DFT results

atomic S adsorbate on the Al-terminated NiAl (100) facet, S areal density 1.5 nm⁻², minimum-energy site by rev-vdW-DF2 → S vib. freq. (fixed host, min. of 3 modes) 72 1/cm, second lowest of the three S normal-mode frequencies in a rigid host 73 1/cm, highest of three vibrational eigenfrequencies with only the S atom free to move 248 1/cm